Computed values

Task: estimate the HSE06 result for AlGaGdO₆Y [P-1, No. 2].
Answer: calculated bandgap 6.85 eV

Q: What does r2SCAN+U+rVV10 give for Cu3Ta2O8 [P-1]?
A: The calculated bandgap is 1.87 eV.

Task: estimate the r²SCAN result for K3GaCrN4 [Pnna].
Answer: compression modulus 48 GPa

Task: estimate the r2SCAN, harmonic result for Si₆W₅ [I4/mmm, No. 139].
Answer: minimum optical phonon frequency at q = 0 (r2SCAN, imaginary given as negative) 89 cm⁻¹, highest optical phonon frequency at the Gamma point calculated with r2SCAN without LO/TO splitting 444 cm⁻¹, ω_min at cell-doubling q-points (r2SCAN, negative if imaginary) 47 cm⁻¹, r²SCAN minimum phonon frequency (negative if imaginary, otherwise set to 0) 0 cm⁻¹, highest lattice vibrational frequency from the r2SCAN meta-GGA 444 cm⁻¹ and average phonon frequency (r2SCAN) 258 cm⁻¹

Task: estimate the r²SCAN result for CdGe₁₅Ni₁₆ [Pm, No. 6].
Answer: E_form -0.24 eV/atom

Q: What does r2SCAN+rVV10 give for the (0001) surface of NaAcTe2 [R-3m] (remark: may be polar)?
A: The γ_surf is 0.86 J/m².

Task: estimate the r2SCAN+rVV10 result for As₄CaCs₂In₂Rb₂ [Pccm, No. 49].
Answer: average volume per atom 36.0 Å^3/atom

Q: What does r2SCAN+rVV10 give for GaF3 [R-3c]?
A: The shear elastic modulus is 53 GPa and the modulus of elasticity in tension is 119 GPa.

Q: What does r²SCAN give for SrZr(BO3)2 [R-3]?
A: The E_form is -3.17 eV/atom.

Task: estimate the r²SCAN result for EuHf17(CN2)9N17F [P3m1] (remark: the magnetic order is undecided).
Answer: largest site-resolved magnetic moment 6.56 μB, spontaneous magnetization 0.10 T and magnetic energy difference ΔE = E_other − EFM (lowest-energy other order) 0.0 meV per magnetic atom

Q: What does the study of adsorption in HSE06 (starting from r2SCAN's structures) give for a (0001)-oriented surface of Au₂C₂Ti₃ [R-3m, No. 166]?
A: The ΔE_O* (HSE06) is 3.01 eV.

Task: estimate the r²SCAN result for BaC₄V₄ [P-42m, No. 111].
Answer: ρ 5.02 g/cm³, crystal binding energy relative to isolated atoms 6.02 eV/atom and density of states at the Fermi level 0.309 per eV per atom

Task: estimate the r²SCAN result for the (21-1) surface of Hf2TiO6 [P21/c].
Answer: γ_surf 1.22 J/m²

Task: estimate the r²SCAN result for PdAl2 [Im-3m].
Answer: ρ 5.46 g/cm³, formation energy with respect to competing phases 139 meV atom⁻¹, crystal binding energy relative to isolated atoms 4.29 eV/atom and density of states at the Fermi level 0.25 per eV per atom

Task: estimate the PBEsol result for B₆Mo₃Ni₂₀ [Fm-3m, No. 225].
Answer: ρ 8.97 g/cm³, formation energy with respect to competing phases 0 meV atom⁻¹ and density of states at the Fermi level 0.69 per eV per atom

Task: estimate the r²SCAN result for a (11-20)-oriented surface of Al₃IrLu₂ [P6₃/mmc, No. 194].
Answer: E_vac − EF 3.66 eV

Q: What does r2SCAN+rVV10, without spin-orbit coupling, averaged at 300 K, over all directions give for DyAlO3 [Pnma]?
A: The average effective mass of holes is 2.34 m0.

Q: What does r²SCAN give for Hf6Ta3Sn4C6 [P-3m1]?
A: The compression modulus is 157 GPa.

Task: estimate the r²SCAN result for Y2Sc2SnSiO [P4/nmm].
Answer: average volume per atom 20.9 Å^3/atom

Task: estimate the HSE06 result for AlBa₂FO₉SiSr₄ [I-4, No. 82].
Answer: calculated bandgap 6.26 eV

Q: What does HSE06 give for H₂O₄ScTl [Pm, No. 6]?
A: The calculated direct band gap is 3.31 eV.

Task: estimate the learned potential, on a structure that it relaxed and DFT didn't result for a (0001)-oriented surface of C40 Ge₂Nb.
Answer: MLIP adsorption energy of CO at the MLIP-relaxed geometry, without DFT relaxation -1.34 eV

Task: estimate the r²SCAN result for Ir₁₆LiO₄₈Sr₇ [Cm, No. 8].
Answer: ρ 7.40 g/cm³, formation energy with respect to competing phases 33 meV atom⁻¹ and crystal binding energy relative to isolated atoms 5.01 eV/atom

Task: estimate the PBEsol result for NaCaMgZrCo3Si3 [P4/nmm].
Answer: electrical resistivity at 300 K 32.2 μΩ·cm